At the DFT-PBEsol level, RbYRuH6 in F-43m (remark: without LO-TO splitting) shows a top zone-centre optical mode of 1768 cm-1.
At the DFT-r2SCAN level, KBa2TlI6 in R3 (remark: without LO-TO splitting) shows a top zone-centre optical mode of 105 cm-1.
According to DFT-r2SCAN, YScIn2N4 in P4mm (-1% (001) biaxial strain) (remark: without LO-TO splitting) has a top zone-centre optical mode of 612 cm-1.
According to DFT-PBEsol, RbAgS in P63/mmc (remark: without LO-TO splitting) has a top zone-centre optical mode of 207 cm-1.